When Mg on Si's site next to interstitial H in alpha-quartz SiO2 (space group P3221) (net spin 1 μB at charge 0 and 0 μB at charge -1) is calculated with HSE (remark: other motions may carry the capture; the carrier moves to other atoms on the way, and a lower barrier may exist; one vibration describes it poorly; such barriers missed their lab check, and real ones can be far lower), the Marcus capture barrier (hole capture at charge -1) is 0.08 eV.
We ran r²SCAN on Ga₂O₃ (gallium oxide) (space group C2/m, no. 12) (β-gallia-type structure, axes b < c < a, β = 104°, in biaxial tension in (010), equal strains in the plane, free along its normal) (remark: past the first instability in r2SCAN) and found that its mean in-plane true stress (at 8% biaxial strain) is 22.5 GPa, its mean in-plane true stress (at 8.5% biaxial strain) is 22.8 GPa, its mean in-plane true stress (at 9% biaxial strain) is 23.0 GPa, its mean in-plane true stress (at 10% biaxial strain) is 22.8 GPa, its mean in-plane true stress (at 11% biaxial strain) is 22.4 GPa and its mean in-plane true stress (at 12% biaxial strain) is 22.7 GPa.
We ran r²SCAN on a Ga atom (bonded to 4 O at 1.82 to 1.88 Å) (the 3rd highest in coupling of 3 such) in a-InGaZnO₄ at a low density of 4.75 g/cm³ (defect-free, quenched sample 2) (remark: such values missed their lab check; a learned potential made the glass) and found that its quadrupole coupling C_Q of ⁷¹Ga is -8.9 MHz and its field-gradient asymmetry η is 0.03.
When MoOBr₄ adsorbate on the silicon-terminated (112) face of tetragonal-phase MoSi₂ is calculated with rev-vdW-DF2 (remark: the surface itself rearranges; some starts fell apart, so it may be short-lived), the shortest bond from adsorbate Mo to surface Si is 2.53 Å, the shortest bond from adsorbate Mo to surface Mo is 3.32 Å, the shortest bond from adsorbate Br to surface Si is 2.35 Å, the shortest bond from adsorbate O to surface Si is 1.66 Å, the longest Mo-Br bond length within the adsorbate is 2.75 Å and the Mo-O bond length within the adsorbate is 1.94 Å.
We ran transition-state theory on rev-vdW-DF2//r2SCAN+rVV10 on dicarbonyl(methylcyclopentadienyl)(nitrosyl)molybdenum adsorbed on a full inhibitor layer of bis(dimethylamino)dimethylsilane (bound by SiMe2(NMe2)2 → SiC4H12N* + C2H6N*; 1.3 per nm²), less one molecule per cell, on bare tungsten(110) (1.48 nm² cell) (remark: not checked against measurements; with estimated vibrations) and found that its Arrhenius activation energy of molecular desorption (250 °C) is 4.21 eV, its log10 of the rate constant of molecular desorption in s⁻¹ (150 °C) is -28.1, its log10 of the rate constant of molecular desorption in s⁻¹ (250 °C) is -18.5 and its log10 of the rate constant of molecular desorption in s⁻¹ (350 °C) is -12.0.
We ran B2GP-PLYP-D3(BJ)//ωB97X-D3(BJ) on the gas-phase ion-pair formation e⁻ + TiCl2(OtBu) → TiCl(OtBu)⁺ + Cl⁻ + e⁻ (remark: not checked against measurements) and found that its thermochemical threshold energy at 0 K is 8.13 eV.
When NH₂ on Ru(0001) precovered with 1.3 ethylbenzene molecules per nm² (1.59 nm² cell, PhEt: ethylbenzene) is calculated with optB88-vdW//rev-vdW-DF2 (remark: the same calculation in rev-vdW-DF2 missed its lab check on clean surfaces; the clean surface's cell may differ in width), the change in adsorption energy from the clean surface (positive if weaker) is 0.16 eV.
When a Ga atom (bonded to 4 O; 3.97 Å from the defect) at an O vacancy holding two H (charge +2; as one H on metal and a hydroxyl; the missing O was bonded to 1 In, 1 Ga and 1 Zn; nearest metals Ga at 1.8 Å, Zn at 2.1 Å, In at 2.1 Å, Ga at 3.0 Å and Zn at 3.6 Å) in amorphous In-Ga-Zn-O (In:Ga:Zn = 2:1:1) is calculated with r²SCAN (remark: such values missed their lab check; a learned potential made the glass; includes a lasting rearrangement of the glass; the sign means little, as η is near 1), the quadrupole coupling C_Q of ⁷¹Ga is 18.8 MHz and the field-gradient asymmetry η is 0.97.
When an O atom (bonded to C; O-C 1.18 Å) of intact adsorbed Co(CO)3(NO) on adsorbate-free Si(100) with buckled Si-Si dimers in a p(2×2) arrangement (coverage 0.85 per nm²) is calculated with r2SCAN ΔSCF on r2SCAN+rVV10 geometries (remark: not checked against measurements; less sure, as electrons probably drifted into a level that the hole pulls down), the core-level O 1s binding-energy shift (relative to O bonded to C in gaseous Co(CO)3(NO)) is -3.35 eV and the final-state (screening) part of the O 1s shift (relative to O bonded to C in gaseous Co(CO)3(NO)) is -2.61 eV.
When the gas-phase dissociative ionization e⁻ + Rh(hfac)(C2H4) → Rh(C2H4)⁺ + hfac + 2 e⁻ (hfac: hexafluoroacetylacetonato) is calculated with r2SCAN-D4//ωB97X-D3(BJ) (remark: not checked against measurements), the thermochemical threshold energy at 0 K is 11.13 eV.
We ran binary-encounter-Bethe (BEB) theory on Hartree-Fock orbitals with an ωB97M-V threshold on gaseous Ta(NtBu)(NH2) (name: amido(tert-butylimido)tantalum) (remark: not checked against measurements; Hartree-Fock's electronic state may differ from DFT's) and found that its total electron-impact ionization cross section at 8 eV is 0.727 Å², its total electron-impact ionization cross section at 10 eV is 1.61 Å², its total electron-impact ionization cross section at 12 eV is 2.75 Å², its total electron-impact ionization cross section at 15 eV is 4.90 Å², its total electron-impact ionization cross section at 20 eV is 9.32 Å² and its total electron-impact ionization cross section at 30 eV is 15.4 Å².
When an In atom (bonded to 5 O; 3.86 Å from the defect) at an O vacancy (charge 0; the missing O was bonded to 2 In and 1 Ga; nearest metals In at 1.7 Å, In at 1.8 Å, Ga at 2.2 Å, In at 3.6 Å and Zn at 3.8 Å) in amorphous In-Ga-Zn-O (In:Ga:Zn = 10:1:1) is calculated with LAK on r2SCAN geometries (remark: such values missed their lab check, which had only other elements; a learned potential made the glass; it may ionize in a larger cell), the quadrupole coupling C_Q of ¹¹⁵In is -117 MHz.
When the gas-phase reaction ReCl4 → ReCl3 + Cl is calculated with a collision-limit estimate on ωB97M(2)//PBE0-D3(BJ) (remark: not checked against measurements; a ground state's spin is unsure), the log10 of an upper bound on the high-pressure rate constant in s⁻¹ (200 °C) is -17.7, the log10 of an upper bound on the high-pressure rate constant in s⁻¹ (300 °C) is -11.6 and the log10 of an upper bound on the high-pressure rate constant in s⁻¹ (400 °C) is -7.3.
When GaN(10-10), with one F on each top Ga and one H on each top N is calculated with r2SCAN ΔSCF on r2SCAN+rVV10 geometries (remark: its lab check passed, but had no case like this), the core-level N 1s binding energy (interior line, about 6 Å deep, from the vacuum level, calibrated to one measured line) is 403.72 eV.
We ran PW6B95-D3(BJ)//ωB97X-D3(BJ) on the gas-phase H + RhCl₃ abstraction product complex before dissociation into RhCl₂ and HCl (doublet) (remark: not checked against measurements; a ground state's spin is unsure) and found that its enthalpy at 298 K relative to the separated reactants is -249.1 kJ/mol.
When a Zn atom (bonded to 4 O; 3.80 Å from the defect) at interstitial H (charge +1; as a hydroxyl; nearest metals Zn at 2.4 Å, Ga at 2.5 Å, Zn at 2.6 Å, Zn at 2.8 Å and Zn at 2.9 Å) in amorphous In-Ga-Zn oxide (In:Ga:Zn = 1:3:6) is calculated with LAK on r2SCAN geometries (remark: such values missed their lab check; a learned potential made the glass), the quadrupole coupling C_Q of ⁶⁷Zn is -15.4 MHz.
When a chromium interstitial (Crᵢ) in MgO (magnesium oxide) is calculated with r²SCAN (remark: a lower state may be missing), the local moment on the Cr atom (charge +1, in its PAW sphere) is 3.56 μB and the local moment on the Cr atom (charge 0, in its PAW sphere) is 3.00 μB.
We ran ωB97X-D3(BJ) on gaseous SiMe2(OEt)⁻ (singlet, anion of: ethoxodimethylsilicon) and found that its Hirshfeld charge on the Si atom is -0.10 e, its Hirshfeld charge on each methyl ligand is -0.27 e and its Hirshfeld charge on the ethoxo ligand is -0.37 e.
We ran a collision-limit estimate on ωB97M(2)//PBE0-D3(BJ) on the gas-phase reaction HfCl4(NMe3) → HfCl4 + NMe3 (remark: not checked against measurements) and found that its log10 of an upper bound on the high-pressure rate constant in s⁻¹ (200 °C) is 6.9, its log10 of an upper bound on the high-pressure rate constant in s⁻¹ (300 °C) is 8.9 and its log10 of an upper bound on the high-pressure rate constant in s⁻¹ (400 °C) is 10.3.
We ran rev-vdW-DF2//r2SCAN+rVV10 on the reaction Ge2H6(g) + H* → GeH3* + GeH4(g) (exchange with a surface group; the molecule's Ge atom gives one of its own H atoms to the leaving group, and takes the surface's) at a surface Si atom on H-terminated Si₀.₇₅Ge₀.₂₅(001)-(2×1), pseudomorphically strained to Si (−1.0%) (2.36 nm² cell) (remark: not checked against measurements; one random arrangement of the alloy; the saddle covers only part of the step) and found that its activation barrier (from the adsorbed state) is 1.47 eV, its transition-state energy (relative to the separated reactants) is 1.13 eV, its reverse barrier (from the adsorbed products) is 1.44 eV and its overall barrier (largest rise from any state to a later one, desorption included) is 1.47 eV.
We ran ωB97M-V//ωB97X-D3(BJ) on the gas-phase dissociation TeMe⁻ → Te + CH3⁻ (remark: not checked against measurements) and found that its dissociation energy at 0 K is 3.83 eV.
We ran RPBE-D3//r2SCAN+rVV10 on SiMe2Cl2 adsorbed on fluorinated α-Al2O3(0001), with 15.3 bridging F per nm² (coverage 0.73 per nm², intact) (remark: not checked against measurements) and found that its adsorption energy (negative if bound) is -0.34 eV.
When t-phase Hf₀.₅Zr₀.₅O₂ (P42/nmc) with 3.12% Ba (cation-site basis) and 1.56% compensating O vacancies (O-site basis) (clamped to the polar phase's (111) plane at -3% biaxial strain, in its own lowest orientation, one quasi-random Zr16Hf15BaO63 cell) is calculated with GGA-PBEsol (remark: the same calculation in r2SCAN+rVV10 missed its lab check; the tetragonal cell is distorted, and is tetragonal only on average), the mean static permittivity (at fixed strain) is 29.9, the static permittivity normal to the film (at fixed strain, with its fourfold axis at about 55° to the film's normal) is 35.5, the lowest principal static permittivity (at fixed strain) is 18.2, the middle principal static permittivity (at fixed strain) is 29.6 and the highest principal static permittivity (at fixed strain) is 42.0.
We ran r2SCAN ΔSCF on r2SCAN+rVV10 geometries on a surface Ir atom (bonded to 9 Ir, and to Br of the adsorbate; 1.2 Å below the adsorbate-free surface's top heavy atom) beside intact adsorbed Br2 on O-covered Ir(111) (0.25 ML, fcc sites, 2×2) (coverage 0.98 per nm²) (remark: at best metastable, as a reacted form is lower) and found that its core-level Ir 4f7/2 binding energy (from the Fermi level, calibrated to one measured line) is 60.48 eV, its core-level Ir 4f7/2 binding-energy shift (relative to the substrate's own line) is -0.33 eV, its initial-state part of the Ir 4f7/2 shift (relative to the substrate's own line) is -0.39 eV and its final-state (screening) part of the Ir 4f7/2 shift (relative to the substrate's own line) is 0.06 eV.